We ran HSE06 on a (110)-oriented surface of Y<sub>2</sub>Sc<sub>3</sub> intermetallic [I4/mmm] (7.1 Å thick film) (remark: doubtful: it includes the strain energy of another functional's geometry) and found that its surface energy is 1.06 J/m2.

We ran rev-vdW-DF2 on ordered CoSeBr<sub>0.5</sub>Cl<sub>0.5</sub> [P-1] (remark: doubtful: it includes the strain energy of another functional's geometry) and found that its formation energy is -0.53 eV/atom.

When an isolated sheet of ordered Ga<sub>0.5</sub>Al<sub>0.5</sub>Se<sub>0.5</sub>S<sub>0.5</sub> [P-3m1] (2-layer) is calculated with r2SCAN, the electron affinity is 4.35 eV.

When B20 cobalt monosilicide is calculated with PBEsol+DMFT, the largest lasting moment of a d shell in the paramagnet is 0.059 μB and the largest instantaneous moment of a d shell is 1.315 μB.